| formula | symmetry | case | theory | remark | total magnetic moment per cell [μB] | max. atomic spin moment ms [μB] |
|---|---|---|---|---|---|---|
| Ga₃AlNP₃ | P3m1 | gallium-site zinc (Zn(Ga)) (next to 1 N), sublattice concentration 1/12 | PBEsol+D3(BJ) | doubtful: the moment doesn't fit the electron count, so bands are partly filled on this k-mesh | 0.571 | 0.052 |